DFT results

parallel (P) GaSe-type AlS on HfS2, stacked AbC BccB from bottom to top, sites lettered from the bottom, anions in capitals, strained to a common lattice by HSE06-D3(BJ) on r2SCAN+rVV10 geometries (remark: not checked against measurements; sensitive to the layer spacing, which this method didn't relax) => energy relative to AbC AbbA stacking 17.16 meV per unit cell
bilayer of GaSe-type Ga2SSe (S-Ga-Ga-Se from the bottom) on PtSe2 midway between AbC AbbA and AbC BccB stacking, sites lettered from the bottom, anions in capitals, strained to a common lattice by DFT-LDA (remark: not checked against measurements) => energy relative to AbC AbbA stacking 26.07 meV per unit cell, van der Waals gap (distance between facing atomic planes) 3.073 angstrom, dipole potential step (upper vacuum relative to lower vacuum) 329.2 mV